Simulation summary

formula & symmetry & system & theory & remark & result \\
\hline
amorphous InGaZnO4 capped with amorphous Al2O3 & - & O atom (bonded to 1 Ga at 1.90 Å, 1 Zn at 1.97 Å and 2 In at 2.15 to 2.25 Å; 3.2 Å from the defect's centre; 7.0 Å into the amorphous InGaZnO4 from the other interface) at an O vacancy with added 2 H (charge +2; 6.8 Å into the amorphous InGaZnO4 from the interface) in a stack & r2SCAN ΔSCF on HSE06 geometries & atoms' shifts narrowly missed their lab check; one small model of the interface; includes a wider rearrangement of the stack; atoms move off their sites & O 1s core-level shift relative to the same atom in the defect-free structure 0.61 eV \\
hydroxylated monoclinic ZrO2(-111), with 4.5 bridging OH per nm² & - & O atom (bonded to C, and to Zr of the surface; one of 2 alike) of intact adsorbed CO2, coverage 0.75 per nm² & HSE06 ΔSCF on r2SCAN+rVV10 geometries & not checked against measurements; a bond of the surface opens & ΔBE(O 1s) vs. O bonded to C in CO2(g) -4.85 eV \\
monoclinic HfO2 & P21/c & interstitial Ta, charge +3, atom: O with 3 Hf at 2.18 to 2.24 Å, 1 Ta at 2.25 Å and 1 O at 2.62 Å, 2.3 Å from the defect & HSE06 ΔSCF on r2SCAN geometries & such values missed their lab check; the ground state's spin is unsure & ΔEB(O 1s) relative to the same site in the perfect lattice 0.83 eV; O 1s binding energy minus its site-averaged value in the defect-free lattice 1.09 eV \\
amorphous InGaZnO4 capped with amorphous SiO2 & - & O atom (bonded to 1 H at 0.99 Å, 1 Si at 1.69 Å and 1 Zn at 2.05 Å; bonded to the added H; 0.2 Å into the amorphous InGaZnO4 from the interface) at an O vacancy with added H and F (charge +2; 0.3 Å into the amorphous InGaZnO4 from the interface) in a stack & PBEsol ΔSCF on HSE06 geometries & atoms' shifts narrowly missed their lab check; one small model of the interface; includes a wider rearrangement of the stack & O 1s core-level shift relative to the same atom in the defect-free structure 2.62 eV; initial-state contribution to the O 1s core-level shift relative to the same atom without the defect 1.87 eV; final-state contribution to the O 1s core-level shift relative to the same atom without the defect 0.75 eV \\
amorphous oxide of In and Zn in the atomic ratio 1:2 & - & O atom (neighbours Zn at 1.95 Å (which has 4 O), In at 2.06 Å (5 O), In at 2.13 Å (4 O); 2.65 Å from the defect) at an O vacancy holding two H (charge 0; as two H on metals; the missing O was bonded to 2 In and 2 Zn; nearest metals Zn at 1.9 Å, In at 2.4 Å, Zn at 2.6 Å, In at 2.8 Å and Zn at 3.0 Å) & LAK ΔSCF on r2SCAN geometries & not checked against measurements; a learned potential made the glass & O 1s XPS binding energy shift vs. the mean over O atoms in the defect-free film -0.68 eV \\
amorphous InGa3Zn2O8 capped with amorphous HfO2 & - & O atom (bonded to 1 Sn at 1.92 Å, 1 Ga at 1.92 Å and 1 In at 2.07 Å; bonded to the added Sn; 2.3 Å into the amorphous InGa3Zn2O8 from the interface) at Sn on Ga's site with added H (charge +2; 2.3 Å into the amorphous InGa3Zn2O8 from the interface) in a stack & r2SCAN ΔSCF on HSE06 geometries & atoms' shifts narrowly missed their lab check; one small model of the interface; includes a wider rearrangement of the stack; atoms move off their sites & ΔBE(O 1s) vs. the interior mean of defect-free amorphous InGa3Zn2O8 -0.05 eV \\
amorphous In3GaZn2O8 capped with amorphous HfO2 & - & O atom (bonded to 1 H at 0.99 Å, 1 Zn at 2.17 Å, 1 In at 2.18 Å and 1 Hf at 2.28 Å; bonded to the added H; 0.5 Å into the amorphous In3GaZn2O8 from the interface) at an O vacancy with added 2 H (charge +2; 0.4 Å into the amorphous In3GaZn2O8 from the interface) in a stack & r2SCAN ΔSCF on HSE06 geometries & atoms' shifts narrowly missed their lab check; one small model of the interface & O 1s core-level shift relative to the same atom in the defect-free structure 2.32 eV \\
β-Ga2O3 & - & tin dopant on a gallium site neighboring a hydrogen interstitial defect, charge 0, on the Ga site with 6 O at 1.94 to 2.07 Å, atom: O with 2 Ga at 1.86 Å and 1 Sn at 2.03 Å, 2.0 Å from the defect & PBEsol ΔSCF on r2SCAN geometries & such values missed their lab check & ΔEB(O 1s) relative to the same site in the perfect lattice 0.35 eV; O 1s binding energy minus its site-averaged value in the defect-free lattice 0.46 eV \\
fluorinated bixbyite Y2O3(111) surface (3.1 bridging F/nm²) & - & O atom (in C5H7O2; bonded to C, and to Y of the surface) of reacted acetylacetone (enol) (split into C5H7O2 (on Y) and H (on O)), areal coverage of 0.52 per square nanometer & r2SCAN ΔSCF on r2SCAN+rVV10 geometries & not checked against measurements; other products may be lower & core-level shift (CLS) of O 1s with respect to O bound to C in the free acetylacetone molecule -0.96 eV; initial-state part of the O 1s shift (relative to O bonded to C in gaseous Hacac) 0.23 eV; screening contribution to the O 1s CLS vs. O bonded to C in gas-phase acacH -1.19 eV \\
amorphous phase of In-Ga-Zn-O with 4:1:1 cation stoichiometry & - & O atom (of those within 4 Å) whose 1s level changes most at interstitial H (charge -1) & r2SCAN ΔSCF & not checked against measurements; a learned potential made the glass; without the cell's charged background, about 0.2 eV higher per unit of positive charge; some sites aren't minima in HSE06; some sites include a lasting rearrangement of the glass; most sites probably have a lower form & mean O 1s core-level binding-energy shift over the 3 sites bonded to 3 In (relative to the O mean in the defect-free film) -0.31 eV; mean O 1s core-level binding-energy shift over the 4 sites bonded to 4 In (relative to the O mean in the defect-free film) -0.19 eV; chemical shift of the O 1s binding energy with respect to its average in the defect-free film, averaged over the 3 O atoms bound to 1 In and 2 Ga 0.36 eV \\
amorphous oxide of Ga and Zn in the atomic ratio 2:1 & - & O atom (neighbours Ga at 1.77 Å (which has 4 O), Ga at 1.85 Å (3 O), Zn at 2.20 Å (5 O); 3.14 Å from the defect) at an O vacancy (charge 0; the missing O was bonded to 2 Ga and 2 Zn; nearest metals Ga at 1.6 Å, Ga at 1.8 Å, Zn at 2.5 Å, Zn at 2.6 Å and Zn at 2.8 Å) & LAK ΔSCF on r2SCAN geometries & not checked against measurements; a learned potential made the glass & O 1s XPS binding energy shift vs. the mean over O atoms in the defect-free film -1.02 eV \\
amorphous phase of In-Ga-Zn-O with 5:1:6 cation stoichiometry & - & O atom (neighbours Zn at 2.00 Å (which has 4 O), In at 2.09 Å (4 O), Zn at 2.11 Å (4 O), In at 2.30 Å (6 O); 2.69 Å from the defect) at an O vacancy (charge +2; the missing O was bonded to 2 In and 2 Zn; nearest metals Zn at 2.1 Å, In at 2.2 Å, In at 2.3 Å, Zn at 2.4 Å and Zn at 3.2 Å) & HSE06 ΔSCF on r2SCAN geometries & not checked against measurements; a learned potential made the glass; without the cell's charged background, about 0.2 eV higher per unit of positive charge & O 1s XPS binding energy shift vs. the mean over O atoms in the defect-free film 0.60 eV \\
amorphous In2O3 capped with amorphous HfO2 & - & O atom (bonded to 3 In at 2.03 to 2.16 Å; 3.0 Å from the defect's centre; 4.2 Å into the amorphous In2O3 from the interface) at an O vacancy (charge 0; 1.3 Å into the amorphous In2O3 from the interface) in a stack & HSE06 ΔSCF & atoms' shifts narrowly missed their lab check; one small model of the interface & ΔBE(O 1s) vs. the interior mean of defect-free amorphous In2O3 -0.84 eV \\
amorphous oxide of In and Ga in the atomic ratio 2:1 & - & O atom (of a hydroxyl; neighbours In at 2.19 Å (which has 6 O), In at 2.34 Å (6 O), In at 2.49 Å (6 O); H at 0.979 Å; 0.98 Å from the defect) at interstitial H (charge +1; as a hydroxyl; nearest metals In at 2.5 Å, In at 2.7 Å, In at 2.7 Å, In at 2.8 Å and In at 2.9 Å) & r2SCAN ΔSCF & a learned potential made the glass; without the cell's charged background, about 0.2 eV higher per unit of positive charge & O 1s XPS binding energy shift vs. the mean over O atoms in the defect-free film 1.20 eV \\
h-BN & - & aluminum dopant on a boron site neighboring an oxygen dopant on a nitrogen site, at the measured lattice, charge +1, atom: O with 2 B at 1.45 Å and 1 Al at 1.79 Å, part of the defect & r2SCAN ΔSCF & such values missed their lab check & O 1s XPS chemical shift vs. O on the N site (q = +1) -1.03 eV; initial-state contribution to the O 1s core-level shift relative to substitutional O on the N site in charge state +1 -1.20 eV; final-state component of the O 1s CLS (vs. O_N with q = +1) 0.17 eV \\
amorphous InGaZn4O7 capped with amorphous HfO2 & - & O atom (bonded to 2 Zn at 1.92 to 2.12 Å and 1 In at 2.12 Å; 5.1 Å from the defect's centre; 2.5 Å into the amorphous InGaZn4O7 from the interface) at N on O's site with added H (charge 0; 6.8 Å into the amorphous InGaZn4O7 from the interface) in a stack & HSE06 ΔSCF & atoms' shifts narrowly missed their lab check; one small model of the interface & ΔBE(O 1s) vs. the interior mean of defect-free amorphous InGaZn4O7 -0.47 eV \\